{"compound": "SiH(CH₃)₃* → SiH(CH₃)₂* + CH₃* on Mo(110) precovered with 10.7 F atoms/nm²", "system": "slab area 1.12 × 10⁻¹⁴ cm² per cell", "method": "harmonic transition-state theory on r2SCAN+rVV10//rev-vdW-DF2", "remark": "the same calculation in rev-vdW-DF2 missed its lab check on clean surfaces' barriers; the layer has a lower arrangement that the search missed; the layer rearranges into a higher form than its reference, and a lower one may exist; only an estimate, as no saddle converged; may be too fast, as any rise to the separated fragments isn't counted", "log10 of the probability of reaction per impinging gas molecule at 300 °C, provided the layer does not block it": -5.3}
{"compound": "OH-terminated α-cristobalite SiO₂(101) with 4.9 single Si-OH groups per nm²", "system": "band of the bend of OH bonded to Hf and Si (mixed with the Si-O stretch of OH bonded to Si; bend of OH bonded to Si; the higher in wavenumber of 2 such; 2 modes per cell) at the reacting site before the step Hf-O-H* + GaMe3 → Hf-O-GaMe2* + CH4 (earlier: HfCl4 binds at O-H and loses Cl as HCl, then H2O replaces the grafted group's Cl with OH, releasing HCl (three times)), computational cell 1.6 nm² in area", "method": "r2SCAN+rVV10", "weight of the assigned motion in the band [%]": 36}
{"compound": "the reaction SiF2I2* → SiF2I* + I* on Si-terminated Mo5Si3(110)", "method": "harmonic transition-state theory on r2SCAN+rVV10//rev-vdW-DF2", "remark": "the same calculation in rev-vdW-DF2 missed its lab check on barriers", "lg(k_fwd/s⁻¹) at 200 °C": 10.2, "lg(k_fwd/s⁻¹) at 300 °C": 10.6, "lg(k_fwd/s⁻¹) at 400 °C": 10.9, "log10 k_b (s⁻¹ per site, unit coverages) at 300 °C": -5.9, "reactive sticking coefficient at 300 °C (log10)": -1.6}
{"compound": "w-AlN", "system": "Na atom occupying an Al lattice site, overall spin moment 2 μB when the defect charge is +2, 3 μB when it is +1", "method": "DD-r2SCAN", "remark": "the spin is unsure; may be a broken-symmetry spin state; such values missed their lab check", "relaxation energy in charge state +2, from the equilibrium geometry of charge state +1 [eV]": 0.70, "Huang–Rhys factor in charge state +2, starting from the geometry of charge state +1": 10, "effective phonon frequency ħΩ for charge state +2 in the +2/+1 configuration coordinate diagram [meV]": 58, "relaxation energy in charge state +1, from the equilibrium geometry of charge state +2 [eV]": 0.55, "Huang–Rhys factor in charge state +1, starting from the geometry of charge state +2": 8.1, "effective phonon frequency ħΩ for charge state +1 in the +2/+1 configuration coordinate diagram [meV]": 56}